compound, system, method, bond length from Sn to the ligand's O [Å], bond length from Sn to hydroxide [Å], shortest bond length from Sn to water [Å], longest bond length from Sn to water [Å]
aqueous [Sn(H3SiO4)(OH)(H2O)2], "seesaw, singlet, ligand bound by 1 O, protonated at O ×3; ligand, in any protonation state: silicate", B3LYP-D4/C-PCM with no outer waters, 2.124, 2.126, 2.561, 2.626